{"compound": "a-InGaZnO4 containing one V_O (cooling rate = 270 K/ps)", "system": "averaged over all O with 3 In and 1 Zn nearest neighbours", "method": "r2SCAN", "remark": "a learned potential made the glass; not checked against measurements", "energy relative to the average O site (charge +2) [eV]": -0.13}